Calculated properties

According to GGA-PBE, a (101)-oriented surface of SrNi2As2 in I4/mmm, tetragonal (d_slab = 11.6 Å) has a surface energy of 0.69 J/m2.

At the SevenNet-0 (machine-learned potential) level, selenium incorporated on the nitrogen sublattice in Zr2CN in R-3m, rhombohedral (substitution level 1/7) shows a substitution energy of 2.70 eV.

According to DFT-LDA, zinc incorporated on the indium sublattice in InGaSb2 in P3m1, trigonal (substitution level 1/9) has a calculated gap between filled and empty levels of 0.000 eV.

At the r2SCAN+D4 level, a (311)-oriented surface of thorium hexaboride in Pm-3m, cubic (d_slab = 4.9 Å) shows a work function of 4.26 eV. Experiment gives ThB6 (Pm-3m) a work function of 2.92 eV (Richardson constant 0.3 A/cm2K2).